Simulation summary

compound  space group  system  theory  remark  computed energy band gap [eV]
ZnSnS3  P3m1, #156  initial space group Cm  revPBE+D3  -  0.4
cadmium manganite (CdMn2O4)  I4_1/a, #88  -  r²SCAN0  not the ground state  3.5